Crystal & Space group & System & Theory & Remark & Result \\
\hline
Bi2InSe4Cl & C2/m & neutral Bi vacancy, 24-atom cell, from the pure elements & rVV10+SOC & doubtful: it includes the strain energy of another functional's geometry & defect formation enthalpy ΔH_f 2.81 eV \\
Sc2In2GaN5 & Immm, no. 71 & - & DFT-PBEsol & - & bulk modulus 197 GPa \\
Ga7HgP4As4 & P1, no. 1 & two widely spaced dopants & DFT-PBEsol & doubtful: the cell, or its vacuum, may be too small for this result & pair interaction energy E_int (negative values indicate attraction) -0.913 eV \\
Cr3Si (trichromium silicide) & Pm-3n, no. 223 & Nb atom occupying a Cr lattice site, 1/24 substitution & DFT-PBEsol & - & average DOS within approximately ±0.4 eV of the Fermi level 0.669 states/eV per atom \\
AuSb & Fm-3m & (110) surface, 8.0 Å film & hybrid DFT (HSE06) & doubtful & average DOS within approximately ±0.2 eV of the Fermi level 0.410 states/eV per atom \\
RuNi3Si4 & R3, no. 146 & Sb atom occupying a Si lattice site (next to 6 Ni, 1 Ru and 6 Si), 1/16 substitution & hybrid DFT (HSE06) & - & substitutional energy 2.18 eV \\
Cs2SrCdCl6 & Fm-3m, no. 225 & neutral native Sr interstitial, supercell of 30 atoms & r²SCAN+D4 & - & net spin magnetization integrated over the cell 0.000 Bohr magnetons; highest spin moment of any atom 0.378 Bohr magnetons \\
Ga4AlN2As3 & R3m, no. 160 & neutral N monovacancy (next to 4 Ga), 30-atom host supercell, chemical potentials taken from the elemental phases & DFT-PBEsol & doubtful: it relaxed to a cell whose proportions differ from the given one's by over 8% & defect formation enthalpy ΔH_f 0.67 eV \\